Calculated properties

compound  functional  carrier mean free path of the electrons at 295 K, as the ρλ product over the electron-phonon resistivity [nm]  current-weighted average mean free path of electrons at 295 K [nm]
fcc Ca  RPBE + Boltzmann transport  19.0  20.6